Simulation summary

| compound | space group | case | method | remark | result |
|---|---|---|---|---|---|
| Sr₂PtNiO₆ | R3̄, #148 | (112̄0) face, 5.6 Å slab | HSEsol | doubtful: it includes the strain energy of another functional's geometry | E_surf 1.05 J/m2 |
| Ta₆Ru₅Rh | C2/m, #12 | (110) face, 8.1 Å slab | hybrid DFT (HSE06) | - | calculated VBM–CBM gap 0.00 eV |
| Hf₂ZrS₂Se₄ | C2/m, #12 | two-dimensional crystal, 2L | DFT (LDA) | - | calculated Eg^dir 0.609 eV |
| A15 V₃Co | - | iridium atom occupying a vanadium lattice site (Ir_V), substituted fraction x = 1/24 | DFT (PBEsol) | - | density of states N(E) averaged over approximately EF ± 0.4 eV 1.101 states/eV per atom |